Calculated properties

compound	space group	case	theory	largest principal static electronic refractive index n(0)	Wemple–DiDomenico oscillator energy [eV]
Bi4Ta2O11	P-1, No. 2	-	r2SCAN with the gap of HSE06, with independent particles	2.31	7.4
R-Nb2O5	-	-	r2SCAN with the gap of HSE06, with independent particles	2.24	7.6
Pb4Zr3TiO12	I4mm, No. 107	-	r2SCAN with the gap of HSE06, with independent particles	2.34	7.3
Sr2YTaO6	P21/c, No. 14	-	r2SCAN with the gap of HSE06, with independent particles	1.96	9.8
CaPbTi2O6	P4/mmm, No. 123	-	r2SCAN with the gap of HSE06, with independent particles	2.43	6.7
GaAsSe3	Cmc21, No. 36	-	r2SCAN with the gap of HSE06, with independent particles	4.02	3.1
Sr5Mo2N7	P-1, No. 2	-	r2SCAN with the gap of HSE06, with independent particles	2.45	5.5
Pb9TiO11	P4, No. 75	-	r2SCAN+rVV10 with the gap of HSE06, with independent particles	2.51	5.8
ordered CdTe0.75Se0.25	P-43m, No. 215	-	r2SCAN+rVV10 with the gap of HSE06, with independent particles	2.65	4.2
orthorhombic Cu2ZnSiS4	-	-	r2SCAN+rVV10 with the gap of HSE06, with independent particles	2.54	6.3
Ba6ZrO8	Fm-3m, No. 225	-	r2SCAN with the gap of HSE06, with independent particles	1.88	9.1
NaInTe2	I4/mcm, No. 140	-	r2SCAN+rVV10 with the gap of HSE06, with independent particles	3.07	4.0
CaYAlO4	I4mm, No. 107	-	r2SCAN with the gap of HSE06, with independent particles	1.91	11.1
GeSi3O8	P3221	-	r2SCAN with the gap of HSE06, with independent particles	1.54	14.3
BaSr3Ti4O12	P4/mmm, No. 123	-	r2SCAN with the gap of HSE06, with independent particles	2.24	7.2
PbInIO6	P312, No. 149	gap: HSE06	r2SCAN with the gap of HSE06, with independent particles	2.02	7.7